DFT-HSE06 run on cubic Sc2O3 (Ia-3), B migration by the interstitial mechanism, path: the lowest for long-range travel, charge +3 (remark: a rival form or path lies close; not checked against measurements) finished: lowest principal component of the activation elastic dipole tensor, transition state minus the orientation average of the ground state (positive if the crystal expands) = -11.0 eV, intermediate principal component of the activation elastic dipole, saddle point minus orientation-averaged ground state (positive if it expands the crystal) = 1.6 eV, highest principal value of the activation elastic dipole tensor (saddle point minus orientation-averaged ground state, positive for expansion) = 2.6 eV
DFT-PBEsol run on rutile O2Sn (No. 136), V_O-mediated N_O diffusion, path: the lowest for long-range travel along one line, charge +1 (remark: a rival form or path lies close; not checked against measurements) finished: lowest principal component of the activation elastic dipole tensor, transition state minus the orientation average of the ground state (positive if the crystal expands) = -9.4 eV, intermediate principal component of the activation elastic dipole, saddle point minus orientation-averaged ground state (positive if it expands the crystal) = 1.8 eV, highest principal value of the activation elastic dipole tensor (saddle point minus orientation-averaged ground state, positive for expansion) = 4.7 eV
DFT-HSE06 run on AlN, interstitial tin (Sn_i) diffusion, path: the lowest for long-range travel within one plane, charge 0 (remark: depends on the cell's size; a rival form or path lies close; not checked against measurements) finished: lowest principal component of the activation elastic dipole tensor, transition state minus the orientation average of the ground state (positive if the crystal expands) = -9.6 eV, intermediate principal component of the activation elastic dipole, saddle point minus orientation-averaged ground state (positive if it expands the crystal) = -5.8 eV, highest principal value of the activation elastic dipole tensor (saddle point minus orientation-averaged ground state, positive for expansion) = 15.3 eV
DFT-HSE06 run on bixbyite In2O3 (No. 206), interstitial argon (Ar_i) diffusion, path: the lowest for long-range travel, charge 0 (remark: not checked against measurements) finished: lowest principal component of the activation elastic dipole tensor, transition state minus the orientation average of the ground state (positive if the crystal expands) = -10.2 eV, intermediate principal component of the activation elastic dipole, saddle point minus orientation-averaged ground state (positive if it expands the crystal) = 6.0 eV, highest principal value of the activation elastic dipole tensor (saddle point minus orientation-averaged ground state, positive for expansion) = 8.9 eV